DFT results

At the PBEsol ΔSCF on r2SCAN geometries level, S(O) in cassiterite (tin dioxide) (charge 0, atom: Sn with 5 O at 1.94 to 2.12 Å and 1 S at 2.31 Å, 2.3 Å from the defect) (remark: such values missed their lab check, which had only other elements) shows a Sn 3d core-level shift relative to the perfect crystal of -0.05 eV.